First-principles data

Compound & Case & Functional & Remark & Result \\
\hline
InF$_{2}$(H$_{2}$O)–NHIn(OH)$_{2}$(H$_{2}$O) + H2O (aqueous In–N cleavage, InN cluster model) & hydrolyzed in pure water, 3 more waters included explicitly & r2SCAN-D4/SMD//B3LYP-D4 & this method missed its lab check; includes the metal's uptake of water; the metal may hold too few waters; forms with a further bridge, which can be much lower, were left out & Gibbs energy of the reactant complex relative to the separated reactants (25 °C) -69.4 kJ/mol; Gibbs energy of the transition state relative to the separated reactants (In-N breaks and H transfer, 25 °C) -6.4 kJ/mol; Gibbs energy of the product complex relative to the separated reactants (25 °C) -77.5 kJ/mol \\
H$_{3}$PO$_{4}$-assisted hydrolysis of the Si–O bond in the SiO$_{2}$ cluster model Si(OSiH$_{3}$)$_{2}$(OH)-OSiH$_{3}$ in aqueous solution & with 3 extra explicit water molecules and 1 M etchant, via an associative route & PBE0-D3(BJ)/SMD//B3LYP-D4 & this method missed its lab check & Gibbs energy of the reactant complex relative to the separated reactants (25 °C) 32.6 kJ/mol \\
reaction of H$_{3}$O⁺(aq) with the InN model cluster In(OH)$_{2}$(H$_{2}$O)-NHIn(OH)$_{2}$(H$_{2}$O) that hydrolyzes the In–N bond & 1 M etchant, +3 explicit H2O, hydrolytic cleavage & r2SCAN-D4/SMD//B3LYP-D4 & this method missed its lab check; includes the metal's uptake of water; the metal may hold too few waters; forms with a further bridge, which can be much lower, were left out & Gibbs energy of the reactant complex relative to the separated reactants (25 °C) -91.0 kJ/mol; Gibbs energy of the transition state relative to the separated reactants (In-N breaks and H transfer, 25 °C) -15.6 kJ/mol; Gibbs energy of the product complex relative to the separated reactants (25 °C) -107.8 kJ/mol \\
reaction of H$_{3}$O⁺(aq) with the SiCN model cluster SiF$_{3}$-N(CH$_{3}$)SiH$_{3}$ that hydrolyzes the Si–N bond & with 3 extra explicit water molecules and 1 M etchant, via an associative route & r2SCAN-D4/SMD//B3LYP-D4 & this method missed its lab check & Gibbs energy of the reactant complex relative to the separated reactants (25 °C) 32.4 kJ/mol; Gibbs energy of the first intermediate relative to the separated reactants (adduct, 25 °C) 54.5 kJ/mol; Gibbs energy of the second transition state relative to the separated reactants (H transfer, 25 °C) 53.2 kJ/mol; Gibbs energy of the second intermediate relative to the separated reactants (adduct, 25 °C) 13.5 kJ/mol; Gibbs energy of the third intermediate relative to the separated reactants (adduct, 25 °C) -4.3 kJ/mol; Gibbs energy of the product complex relative to the separated reactants (25 °C) -45.2 kJ/mol \\
aqueous cleavage of the Si-C bond of Si(OH)2-CH2 in the ring Si(OH)2CH2(SiH2CH2) (a cluster model of SiC or SiCO) by HF & with 3 extra explicit water molecules and 1 M etchant, via an associative route & r2SCAN-D4/SMD//B3LYP-D4 & this method missed its lab check & Gibbs energy of the reactant complex relative to the separated reactants (25 °C) 17.2 kJ/mol; Gibbs energy of the first transition state relative to the separated reactants (Si-F forms and H transfer, 25 °C) 58.2 kJ/mol; Gibbs energy of the intermediate relative to the separated reactants (adduct, 25 °C) 54.7 kJ/mol; Gibbs energy of the second transition state relative to the separated reactants (Si-C breaks and 2 H transfers, 25 °C) 83.9 kJ/mol; Gibbs energy of the product complex relative to the separated reactants (25 °C) -171.1 kJ/mol \\
the aqueous cleavage of the Si-N bond of Si(NH2)3-N(SiH3)2 (a cluster model of silicon nitride) by H2O2 (keeping its O-O bond) & 3 further explicit waters, etchant at 1 mol/L, associative path & PBE0-D3(BJ)/SMD//B3LYP-D4 & this method missed its lab check & Gibbs energy of the reactant complex relative to the separated reactants (25 °C) 4.1 kJ/mol; Gibbs energy of the first transition state relative to the separated reactants (Si-O forms, 25 °C) 54.4 kJ/mol; Gibbs energy of the first intermediate relative to the separated reactants (adduct, 25 °C) -2.8 kJ/mol; Gibbs energy of the second transition state relative to the separated reactants (H transfer, 25 °C) 11.1 kJ/mol; Gibbs energy of the second intermediate relative to the separated reactants (adduct, 25 °C) -1.5 kJ/mol; Gibbs energy of the third transition state relative to the separated reactants (Si-O forms and H transfer, 25 °C) 42.2 kJ/mol \\
aqueous oxidation of the Ge-H bond of GeH3-H by peracetic acid with HF & 3 additional explicit water molecules, 1 M preassociated etchant, single-step oxidation & LC-ωPBE-D3(BJ)/SMD//B3LYP-D4 & this method missed its lab check & Gibbs energy of the reactant complex relative to the separated reactants (25 °C) 20.9 kJ/mol; Gibbs energy of the transition state relative to the separated reactants (Ge-O forms, H-O forms, Ge-H breaks, O-O breaks and H transfer, 25 °C) 156.0 kJ/mol; Gibbs energy of the product complex relative to the separated reactants (25 °C) -359.7 kJ/mol \\
the aqueous cleavage of the Si-O bond of Si(CH2CH2CF3)(CH3)2-OSiH3 (a cluster model of a silylated oxide or low-k film) by H3PO4 & 3 further explicit waters, etchant at 1 mol/L, direct path with no adduct & ωB97M-V/SMD//B3LYP-D4 & this method missed its lab check & Gibbs energy of the reactant complex relative to the separated reactants (25 °C) 24.2 kJ/mol; Gibbs energy of the transition state relative to the separated reactants (Si-O forms, Si-O breaks and 3 H transfers, 25 °C) 104.2 kJ/mol; Gibbs energy of the product complex relative to the separated reactants (25 °C) 19.4 kJ/mol \\
the aqueous cleavage of the Ti-O bond of TiF3-OSi(OH)3 (a cluster model of a silicate of Ti) by acid hydrolysis with H3O⁺ & 3 further explicit waters, etchant at 1 mol/L, hydrolysis & r2SCAN-D4/SMD//B3LYP-D4 & this method missed its lab check; includes the metal's uptake of water; the metal may hold too few waters; forms with a further bridge, which can be much lower, were left out & Gibbs energy of the reactant complex relative to the separated reactants (25 °C) -14.7 kJ/mol; Gibbs energy of the transition state relative to the separated reactants (Ti-O breaks, 25 °C) 35.2 kJ/mol; Gibbs energy of the product complex relative to the separated reactants (25 °C) -9.9 kJ/mol \\
the aqueous cleavage of the Si-C bond of Si(OH)2F-CH2SiH3 (a cluster model of SiC or SiCO) by OH⁻ with N(CH3)4⁺ & 3 further explicit waters, etchant at 1 mol/L, its parts already together, associative path & ωB97M-V/C-PCM//B3LYP-D4 & this method missed its lab check & Gibbs energy of the reactant complex relative to the separated reactants (25 °C) -32.3 kJ/mol; Gibbs energy of the first transition state relative to the separated reactants (Si-O forms, 25 °C) 21.8 kJ/mol; Gibbs energy of the intermediate relative to the separated reactants (adduct, 25 °C) -17.3 kJ/mol; Gibbs energy of the second transition state relative to the separated reactants (Si-C breaks and H transfer, 25 °C) 78.1 kJ/mol; Gibbs energy of the product complex relative to the separated reactants (25 °C) -106.2 kJ/mol \\
aqueous cleavage of the Si-C bond of Si(OH)F2-CH2SiH3 (a cluster model of SiC or SiCO) by F⁻ with NH4⁺ & 3 additional explicit water molecules, 1 M preassociated etchant, associative pathway & r2SCAN-D4/SMD//B3LYP-D4 & this method missed its lab check & Gibbs energy of the reactant complex relative to the separated reactants (25 °C) 8.1 kJ/mol; Gibbs energy of the first transition state relative to the separated reactants (Si-F forms, 25 °C) 18.3 kJ/mol; Gibbs energy of the intermediate relative to the separated reactants (adduct, 25 °C) 4.8 kJ/mol; Gibbs energy of the second transition state relative to the separated reactants (Si-O forms, Si-C breaks and H transfer, 25 °C) 121.8 kJ/mol; Gibbs energy of the product complex relative to the separated reactants (25 °C) -94.5 kJ/mol \\
Si–Si hydrolysis of SiH(SiH$_{3}$)F-SiH$_{3}$ (silicon cluster model, aqueous, NH$_{3}$-assisted) & with 3 extra explicit water molecules and 1 M etchant, via an associative route & DLPNO-CCSD(T)/CBS//B3LYP-D4 plus ωB97M-V/SMD solvation & this method missed its lab check & Gibbs energy of the reactant complex relative to the separated reactants (25 °C) 30.1 kJ/mol; Gibbs energy of the first transition state relative to the separated reactants (Si-O forms and H transfer, 25 °C) 39.7 kJ/mol; Gibbs energy of the intermediate relative to the separated reactants (adduct, 25 °C) 31.3 kJ/mol; Gibbs energy of the second transition state relative to the separated reactants (Si-Si breaks and H transfer, 25 °C) 59.6 kJ/mol; Gibbs energy of the product complex relative to the separated reactants (25 °C) -80.6 kJ/mol \\
oxidation of the Ga–As bond in the GaAs cluster model Ga(OH)$_{2}$(H$_{2}$O)-AsH$_{2}$ by Cl$_{2}$ in aqueous solution & 3 more waters included explicitly, 1 mol dm⁻³ etchant, oxidation proceeds stepwise & PBE0-D3(BJ)/SMD//B3LYP-D4 & this method missed its lab check; includes the metal's uptake of water; the metal may hold too few waters & Gibbs energy of the reactant complex relative to the separated reactants (25 °C) -2.6 kJ/mol; Gibbs energy of the intermediate relative to the separated reactants (with the bond whole and no new group other than water on the metal after the oxidant has split, 25 °C) -205.1 kJ/mol; Gibbs energy of the second transition state relative to the separated reactants (Ga-Cl forms and Ga-As breaks, 25 °C) -192.6 kJ/mol; Gibbs energy of the product complex relative to the separated reactants (25 °C) -294.2 kJ/mol \\
Si-C bond oxidation in Si(OSiH$_{3}$)$_{2}$(OH)-CH$_{3}$ (cluster model of a low-k organosilicate) by HO$_{2}$⁻, aqueous phase & 3 more waters included explicitly, 1 mol dm⁻³ etchant, oxidation proceeds stepwise & ωB97M-V/SMD//B3LYP-D4 & this method missed its lab check & Gibbs energy of the reactant complex relative to the separated reactants (25 °C) -6.6 kJ/mol; Gibbs energy of the first transition state relative to the separated reactants (Si-O forms, 25 °C) 35.8 kJ/mol; Gibbs energy of the intermediate relative to the separated reactants (adduct, 25 °C) 22.0 kJ/mol; Gibbs energy of the product complex relative to the separated reactants (25 °C) -343.5 kJ/mol \\
SiF$_{3}$–OSiH$_{3}$ + H2O (aqueous Si–O cleavage, SiO$_{2}$ cluster model) & etchant at 1 mol/L, no additional explicit waters, associative path & ωB97M-V/C-PCM//B3LYP-D4 & this method missed its lab check & Gibbs energy of the reactant complex relative to the separated reactants (25 °C) 10.3 kJ/mol; Gibbs energy of the first transition state relative to the separated reactants (Si-O forms, 25 °C) 23.2 kJ/mol; Gibbs energy of the first intermediate relative to the separated reactants (adduct, 25 °C) 22.5 kJ/mol; Gibbs energy of the second transition state relative to the separated reactants (H transfer, 25 °C) 112.8 kJ/mol; Gibbs energy of the second intermediate relative to the separated reactants (adduct, 25 °C) 37.8 kJ/mol; Gibbs energy of the third transition state relative to the separated reactants (Si-O breaks, 25 °C) 39.8 kJ/mol \\
the aqueous oxidation of the Ge-Si bond of GeH2(SiH3)-SiH3 (a cluster model of SiGe) by H2O2 & no further explicit waters, etchant at 1 mol/L, one-step oxidation & DLPNO-CCSD(T)/CBS//B3LYP-D4 plus ωB97M-V/SMD solvation & this method missed its lab check & Gibbs energy of the reactant complex relative to the separated reactants (25 °C) 27.6 kJ/mol; Gibbs energy of the transition state relative to the separated reactants (Ge-O forms, Si-O forms, Ge-Si breaks and O-O breaks, 25 °C) 168.4 kJ/mol; Gibbs energy of the product complex relative to the separated reactants (25 °C) -415.8 kJ/mol \\
Si-H cleavage, SiH(CH$_{3}$)$_{2}$-H cluster for H-rich SiC or SiCO, HF$_{2}$⁻, aqueous & reactants plus 3 explicit H2O, etchant conc. 1 M, direct non-adduct route & r2SCAN-D4/SMD//B3LYP-D4 & this method missed its lab check & Gibbs energy of the reactant complex relative to the separated reactants (25 °C) 28.2 kJ/mol; Gibbs energy of the transition state relative to the separated reactants (Si-F forms, Si-H breaks and H transfer, 25 °C) 77.5 kJ/mol; Gibbs energy of the product complex relative to the separated reactants (25 °C) -50.3 kJ/mol \\
oxidation of the Al–As bond in the AlAs cluster model Al(OH)$_{2}$(H$_{2}$O)-AsH$_{2}$ by Br$_{2}$ in aqueous solution & 3 more waters included explicitly, 1 mol dm⁻³ etchant, oxidation proceeds stepwise & r2SCAN-D4/SMD//B3LYP-D4 & this method missed its lab check; includes the metal's uptake of water; the metal may hold too few waters & Gibbs energy of the reactant complex relative to the separated reactants (25 °C) -3.0 kJ/mol; Gibbs energy of the first intermediate relative to the separated reactants (with the bond whole and no new group other than water on the metal after the oxidant has split, 25 °C) -208.2 kJ/mol; Gibbs energy of the second intermediate relative to the separated reactants (with the bond whole and no new group other than water on the metal after the oxidant has split, 25 °C) -213.6 kJ/mol; Gibbs energy of the third transition state relative to the separated reactants (Al-As breaks, 25 °C) -212.1 kJ/mol; Gibbs energy of the product complex relative to the separated reactants (25 °C) -289.1 kJ/mol \\
cleavage of the Si–O bond by aqueous F⁻ in the Si(OH)$_{2}$F-OSiH$_{3}$ cluster model of SiO$_{2}$ & with 2 extra explicit water molecules and 1 M etchant, via an associative route & r2SCAN-D4/SMD//B3LYP-D4 & this method missed its lab check & Gibbs energy of the reactant complex relative to the separated reactants (25 °C) -12.9 kJ/mol; Gibbs energy of the first transition state relative to the separated reactants (Si-F forms, 25 °C) -0.6 kJ/mol; Gibbs energy of the intermediate relative to the separated reactants (adduct, 25 °C) -17.5 kJ/mol; Gibbs energy of the second transition state relative to the separated reactants (Si-O breaks, 25 °C) 28.2 kJ/mol; Gibbs energy of the product complex relative to the separated reactants (25 °C) -7.4 kJ/mol \\
reaction of H$_{3}$O⁺(aq) with the SiO$_{2}$ model cluster Si(OH)$_{3}$-OSiH$_{3}$ that hydrolyzes the Si–O bond & with 6 extra explicit water molecules and 1 M etchant, via an associative route & ωB97M-V/SMD//B3LYP-D4 & this method missed its lab check; probably too high, as the hydronium must stay beside the bond & Gibbs energy of the reactant complex relative to the separated reactants (25 °C) 19.3 kJ/mol; Gibbs energy of the first transition state relative to the separated reactants (Si-O forms, 25 °C) 59.0 kJ/mol; Gibbs energy of the intermediate relative to the separated reactants (adduct, 25 °C) 54.9 kJ/mol; Gibbs energy of the second transition state relative to the separated reactants (Si-O breaks and 2 H transfers, 25 °C) 72.9 kJ/mol; Gibbs energy of the product complex relative to the separated reactants (25 °C) 36.6 kJ/mol \\
TiF$_{3}$-OSi(OH)$_{3}$ + OH⁻ reaction in water (Ti–O bond breaking, Ti silicate cluster model) & 1 M etchant, +3 explicit H2O, hydrolytic cleavage & LC-ωPBE-D3(BJ)/SMD//B3LYP-D4 & this method missed its lab check; includes the metal's uptake of water; the metal may hold too few waters; forms with a further bridge, which can be much lower, were left out & Gibbs energy of the reactant complex relative to the separated reactants (25 °C) -90.4 kJ/mol; Gibbs energy of the transition state relative to the separated reactants (Ti-O breaks, 25 °C) -71.4 kJ/mol; Gibbs energy of the product complex relative to the separated reactants (25 °C) -83.7 kJ/mol \\
NH$_{3}$-assisted hydrolysis of the Ge–Ge bond in the germanium cluster model Ge(GeH$_{3}$)$_{3}$-GeH$_{3}$ in aqueous solution & reactants plus 3 explicit H2O, etchant conc. 1 M, direct non-adduct route & ωB97M-V/SMD//B3LYP-D4 & this method missed its lab check & Gibbs energy of the reactant complex relative to the separated reactants (25 °C) 24.1 kJ/mol; Gibbs energy of the first transition state relative to the separated reactants (Ge-O forms, Ge-Ge breaks and 2 H transfers, 25 °C) 135.2 kJ/mol; Gibbs energy of the intermediate relative to the separated reactants (with the bond broken and a new group on the center, 25 °C) 128.6 kJ/mol; Gibbs energy of the second transition state relative to the separated reactants (H transfer, 25 °C) 152.9 kJ/mol; Gibbs energy of the product complex relative to the separated reactants (25 °C) 55.2 kJ/mol \\
aqueous cleavage of the Si-O bond of Si(OSiH3)2(O⁻)-OSiH3 (a cluster model of SiO2 in an alkali) by H3PO4 & with 3 extra explicit water molecules and 1 M etchant, via an associative route & ωB97M-V/C-PCM//B3LYP-D4 & this method missed its lab check & Gibbs energy of the reactant complex relative to the separated reactants (25 °C) -60.6 kJ/mol; Gibbs energy of the first transition state relative to the separated reactants (Si-O forms, 25 °C) -29.7 kJ/mol; Gibbs energy of the intermediate relative to the separated reactants (adduct, 25 °C) -45.7 kJ/mol; Gibbs energy of the second transition state relative to the separated reactants (Si-O breaks and H transfer, 25 °C) -10.6 kJ/mol; Gibbs energy of the product complex relative to the separated reactants (25 °C) -54.6 kJ/mol \\
the aqueous cleavage of the Si-N bond of SiF3-N(SiH3)2 (a cluster model of silicon nitride) by water & 6 further explicit waters, in pure water, associative path & r2SCAN-D4/SMD//B3LYP-D4 & this method missed its lab check & Gibbs energy of the reactant complex relative to the separated reactants (25 °C) 24.3 kJ/mol; Gibbs energy of the first intermediate relative to the separated reactants (adduct, 25 °C) -8.2 kJ/mol; Gibbs energy of the second transition state relative to the separated reactants (H transfer, 25 °C) -5.8 kJ/mol; Gibbs energy of the second intermediate relative to the separated reactants (adduct, 25 °C) -8.8 kJ/mol; Gibbs energy of the third transition state relative to the separated reactants (H transfer, 25 °C) 9.8 kJ/mol; Gibbs energy of the third intermediate relative to the separated reactants (adduct, 25 °C) 3.0 kJ/mol \\